Crystal  Functional  Remark  log10(k_rev/s⁻¹) at 300 °C, per site at unit coverages
bimolecular surface reaction of Zn(C2H5)2 and MoO2F2 adsorbates to Zn(C2H5)2F and MoO2F adsorbates on the (110) face of molybdenum  harmonic transition-state theory on r2SCAN+rVV10//rev-vdW-DF2  the same calculation in rev-vdW-DF2 missed its lab check on barriers; a bond is so stretched that an adsorbate may be little more than its pieces; a lower path, on which other bonds change too, may exist; only an estimate, as no saddle converged  5.7
MoO2Br2* + Si* -> MoO2Br* + SiBr* step on the Si-terminated tetragonal MoSi2(112) slab  harmonic transition-state theory on RPBE//rev-vdW-DF2  the surface itself rearranges  -3.6
H-transfer step from adsorbed SiH3OH to the Ru(0001) surface, SiH3OH* → SiH2OH* + H*  harmonic transition-state theory on optB88-vdW//rev-vdW-DF2  the same calculation in rev-vdW-DF2 missed its lab check on barriers; a bond is so stretched that an adsorbate may be little more than its pieces; it probably has a faster way to split; no saddle was found on the path; a reactant or product has no intact minimum  8.3